First-principles data

r2SCAN+rVV10 run on Ca(111) on Mo2C(111) (ζ-Fe2N structure) finished: work of separation = 2.33 J m⁻², W_adh (upper limit 2 × metal surface energy) = 1.12 J m⁻², wetting angle θ = 0 deg, equilibrium interfacial distance d_0 = 1.64 Å
r2SCAN+rVV10 with HSE06 band edges run on P4/nmm AgLaOS(102)/P4/nmm PrSF(001) (remark: 4f levels left out) finished: valence-band edge of AgLaOS above that of PrSF = 0.826 eV, conduction-band edge of AgLaOS above that of PrSF = 1.14 eV
r2SCAN+rVV10 run on Pm-3m TbZn(100)/P63mc AlN(10-10), fit 2 (remark: this method failed a lab check: work of separation) finished: work of separation = 2.29 J m⁻²
a dielectric-dependent hybrid+SOC run on AgTaO3/NaSbO3 on LaAl0.75Ga0.25O3(001) (remark: this method failed a lab check: barrier for electrons) finished: conduction-band edge of NaSbO3 above that of AgTaO3 = -0.858 eV
r2SCAN+rVV10 run on Fm-3m ZrN(100)/P63mc GaN(10-10) (remark: this method failed a lab check: work of separation) finished: work of separation = 2.27 J m⁻²
r2SCAN+rVV10 run on Fm-3m NaF(100)/Fm-3m Mg2Sn(111), fit 3 finished: work of separation = 0.443 J m⁻², minimum interfacial distance = 2.04 Å, interface dipole potential = -1.70 eV
DFT (r2SCAN) run on W3Zr2Si [P4332, no. 212] finished: average volume per atom = 18 Å^3/atom
r2SCAN+rVV10 run on Pm-3m MgAg(111)/P63mc CdBr2(0001) [4H polytype] (remark: this method failed a lab check: work of separation) finished: work of separation = 0.331 J m⁻²
r2SCAN+rVV10 run on R-3m SrNiF6(11-20)/P41212 TeO2(101) finished: work of separation = 0.458 J m⁻², minimum interfacial distance = 2.03 Å, interface dipole potential = 1.94 eV
r2SCAN+rVV10 run on P-3m1 MgCl2(0001)/4H SiC(0001)A finished: minimum interfacial distance = 3.18 Å
r2SCAN+rVV10 with HSE06 band edges run on P-6m2 ZrTe(10-11) on P63mc GaN(10-10), fit 2 (remark: this method failed a lab check: a barrier's change between two metals on one substrate) finished: n-type barrier height = 0.483 eV, p-type barrier height = 2.72 eV
r2SCAN+rVV10 run on Fd-3m ZnGa2O4(100)/Fm-3m MgO(100) finished: work of separation = 1.19 J m⁻², minimum interfacial distance = 1.92 Å, interface dipole potential = 1.50 eV
r2SCAN+rVV10 run on R-3m Ti8C5(0001) on P21/c La2Si2O7(001) finished: minimum interfacial distance = 1.83 Å, interface dipole potential = 0.979 eV
r2SCAN+rVV10 with HSE06 band edges run on SiH on BiITe finished: conduction-band edge of SiH above that of BiITe = 1.95 eV
r2SCAN with HSE06 band edges run on Sb3Ta–a-ZrO2 interface (remark: a learned potential made the glass; doubtful) finished: p-type barrier height = 3.37 eV
r2SCAN+rVV10 run on interface between W(110) and rock salt-structured TaN(001) finished: wetting angle θ = 90.0 deg, equilibrium interfacial distance d_0 = 2.24 Å
r2SCAN+rVV10 run on R-3m Bi(01-12)/Pm-3m BaSnO3(100) (remark: this method failed a lab check: work of separation) finished: work of separation = 0.705 J m⁻²
r2SCAN+rVV10 run on P63/mmc C(0001)/P63/mmc NiSb(10-10) finished: work of separation = 0.304 J m⁻², minimum interfacial distance = 3.54 Å, work function difference (C minus NiSb) = -0.425 eV
r2SCAN+rVV10 with HSE06 band edges run on Fm-3m MgO(100) covered by P63/mmc Ti(0001), fit 2 (remark: this method failed a lab check: a barrier's change between two metals on one substrate) finished: n-type barrier height = 1.88 eV, p-type barrier height = 4.81 eV
r2SCAN+rVV10 with HSE06 band edges run on Fm-3m Ac(111) on Fm-3m SrF2(111) (remark: this method failed a lab check: a barrier's change between two metals on one substrate) finished: n-type barrier height = 1.32 eV, p-type barrier height = 7.75 eV
r2SCAN+rVV10 run on P-3m1 MgCl2(0001)/Cmcm CaSO4(100) finished: work of separation = 0.224 J m⁻², minimum interfacial distance = 3.18 Å, interface dipole potential = -0.148 eV
r2SCAN+rVV10 run on Pnnm CaCl2(010)/Fm-3m MgO(100) finished: work of separation = 0.201 J m⁻², minimum interfacial distance = 2.88 Å, interface dipole potential = 0.272 eV
DFT-PBEsol run on Al3Rh2NiY3 [P-62m, no. 189] finished: average volume per atom = 18 Å^3/atom
r2SCAN+rVV10 with HSE06 band edges run on Fm-3m KF(100) on P2/c InTaO4(110) finished: valence-band edge of KF above that of InTaO4 = -0.522 eV, conduction-band edge of KF above that of InTaO4 = 2.52 eV
r2SCAN+rVV10 with HSE06 band edges run on P-3m1 MgI2(01-11)/P-4m2 AlInP2(100) [zincblende (110)] finished: valence-band edge of MgI2 above that of AlInP2 = -0.981 eV, conduction-band edge of MgI2 above that of AlInP2 = 0.970 eV
r2SCAN with HSE06 band edges run on W/SiGe(100) (remark: this method failed a lab check: a barrier's change between two contacts on one III–V crystal; this method failed a lab check: a barrier's change between two nitrides or other such compounds on Si or Ge) finished: n-type barrier height = 0.692 eV, p-type barrier height = 0.342 eV
r2SCAN+rVV10 with HSE06 band edges run on Fm-3m KCl(100)/I4/mmm Cs2HgO2(001) finished: valence-band edge of KCl above that of Cs2HgO2 = -1.78 eV, conduction-band edge of KCl above that of Cs2HgO2 = 1.40 eV
r2SCAN+rVV10 run on Fm-3m VH2(111)/Fm-3m K2Te(111) (remark: this method failed a lab check: work of separation) finished: work of separation = 0.256 J m⁻²
DFT (r2SCAN) run on ZnTi3Hf2B8 [R-3m, no. 166] finished: ΔE_f = -0.9 eV/atom
r2SCAN+rVV10 run on Im-3m Cs(110)/Pnma IrSi(010) finished: work of separation = 1.10 J m⁻², minimum interfacial distance = 3.22 Å, work function difference (Cs minus IrSi) = -2.80 eV
r2SCAN+rVV10 with HSE06 band edges run on P4/nmm BiOI(001)/R-3m NaInS2(10-14) finished: valence-band edge of BiOI above that of NaInS2 = -1.07 eV, conduction-band edge of BiOI above that of NaInS2 = -1.86 eV
r2SCAN+rVV10 run on Fm-3m NaI(100)/I4/mmm Ca4Sb2O(001) finished: work of separation = 0.668 J m⁻², minimum interfacial distance = 3.14 Å, interface dipole potential = -0.113 eV